With r2SCAN+rVV10 shifted to the HSE06 gap, we obtain for lanthanum chromium selenide (La₃CrSe₆) (Pnnm, #58) a computed absorption edge offset above Eg of 0.65 eV, a threshold energy for direct absorption of 10 per micrometer of 2.13 eV, a direct-transition absorption coefficient α(589 nm) of 9.7 per μm and a photovoltaic efficiency limit of a 0.5 μm film from direct optical transitions of 12.0 %.
With r2SCAN+U shifted to the HSE06 gap, we obtain for Co₃(PO₄)₄ (P2₁/c, #14) a computed absorption edge offset above Eg of 0.31 eV, a threshold energy for direct absorption of 10 per micrometer of 1.10 eV, a direct-transition absorption coefficient α(589 nm) of 14 per μm and a photovoltaic efficiency limit of a 0.5 μm film from direct optical transitions of 15.4 %.
With r2SCAN+rVV10 shifted to the HSE06 gap, we obtain for Cu2SiTe3 (Fdd2) a computed absorption edge offset above Eg of 0.13 eV, a threshold energy for direct absorption of 10 per micrometer of 1.53 eV, a direct-transition absorption coefficient α(589 nm) of 20 per μm and a photovoltaic efficiency limit of a 0.5 μm film from direct optical transitions of 25.0 %.
With r2SCAN shifted to the HSE06 gap, we obtain for barium technetium oxide (BaTcO₄) (I4₁/a, #88) a computed absorption edge offset above Eg of 0.23 eV, a threshold energy for direct absorption of 10 per micrometer of 1.93 eV, a direct-transition absorption coefficient α(589 nm) of 4.4 per μm and a photovoltaic efficiency limit of a 0.5 μm film from direct optical transitions of 14.9 %.
With r2SCAN shifted to the HSE06 gap, we obtain for Np₂O₂Se (P3̄m1, #164) a computed absorption edge offset above Eg of 0.04 eV, a threshold energy for direct absorption of 10 per micrometer of 2.17 eV, a direct-transition absorption coefficient α(589 nm) of 7.2 per μm and a photovoltaic efficiency limit of a 0.5 μm film from direct optical transitions of 22.0 %.
With r2SCAN+rVV10 shifted to the HSE06 gap, we obtain for Pu2Br2Cl3 (C2/m) a computed absorption edge offset above Eg of 0.01 eV, a threshold energy for direct absorption of 10 per micrometer of 0.72 eV, a direct-transition absorption coefficient α(589 nm) of 1.3 per μm and a photovoltaic efficiency limit of a 0.5 μm film from direct optical transitions of 19.4 %.
Calculations on gadolinium technetium oxide (Gd₅Tc₂O₁₂) (C2/m, #12) with r2SCAN shifted to the HSE06 gap yield a computed absorption edge offset above Eg of 0.09 eV, a threshold energy for direct absorption of 10 per micrometer of 1.30 eV, a direct-transition absorption coefficient α(589 nm) of 0.00 per μm and a photovoltaic efficiency limit of a 0.5 μm film from direct optical transitions of 15.0 %.
Calculations on bismuth cobalt oxide (Bi₃CoO₇) (Ama2, #40) with r2SCAN+U shifted to the HSE06 gap yield a computed absorption edge offset above Eg of 0.05 eV, a threshold energy for direct absorption of 10 per micrometer of 1.69 eV, a direct-transition absorption coefficient α(589 nm) of 7.3 per μm and a photovoltaic efficiency limit of a 0.5 μm film from direct optical transitions of 31.6 %.